Computed values

AsS glass (atomic ratio As:S = 16:84) | r2SCAN+rVV10 (remark: a learned potential made the glass) | mean Born charge (As) 1.67 e | mean Born charge (S) -0.32 e
amorphous Al55Hf24Si21 oxynitride with 28% N | r2SCAN+rVV10 (remark: a learned potential made the glass) | mean Born charge (Al) 2.81 e | mean Born charge (Hf) 4.44 e | mean Born charge (N) -2.44 e | mean Born charge (O) -2.06 e | mean Born charge (Si) 3.23 e
Zn–Sn–Ge–Al–O glass (16.7 at.% Zn, 10.7 at.% Sn, 7.2 at.% Ge, 5.2 at.% Al and 60.2 at.% O) | r2SCAN+rVV10 (remark: a learned potential made the glass) | mean Born charge (Al) 2.86 e | mean Born charge (Ge) 3.45 e | mean Born charge (O) -1.98 e | mean Born charge (Sn) 3.96 e | mean Born charge (Zn) 2.19 e
Si–Al–O–N glass (33.7 at.% Si, 7.4 at.% Al, 19.4 at.% O and 39.4 at.% N) | r2SCAN+rVV10 (remark: a learned potential made the glass) | mean Born charge (Al) 2.83 e | mean Born charge (N) -2.32 e | mean Born charge (O) -1.99 e | mean Born charge (Si) 3.25 e
Zn–Ge–W–O glass (20.6 at.% Zn, 11.5 at.% Ge, 6.1 at.% W and 61.8 at.% O) | r2SCAN+rVV10 (remark: a learned potential made the glass) | mean Born charge (Ge) 3.44 e | mean Born charge (O) -1.90 e | mean Born charge (W) 5.24 e | mean Born charge (Zn) 2.23 e
Bi–Pb–O glass (29.1 at.% Bi, 13.7 at.% Pb and 57.3 at.% O) | r2SCAN+rVV10 (remark: a learned potential made the glass; the cells have voids) | mean Born charge (Bi) 3.66 e | mean Born charge (O) -2.52 e | mean Born charge (Pb) 2.78 e
InGeSe glass (atomic ratio In:Ge:Se = 6:5:89) | r2SCAN+rVV10 (remark: a learned potential made the glass) | mean Born charge (Ge) 2.49 e | mean Born charge (In) 2.74 e | mean Born charge (Se) -0.33 e
amorphous Zn50In29Ga21 oxide | r2SCAN+rVV10 (remark: a learned potential made the glass) | mean Born charge (Ga) 2.88 e | mean Born charge (In) 3.18 e | mean Born charge (O) -2.07 e | mean Born charge (Zn) 2.12 e